compound  space group  method  V/N [Å^3/atom]
Mg2Zn3S2Te3  R3m  PET-MAD-S 1.6 (machine-learned potential)  26.3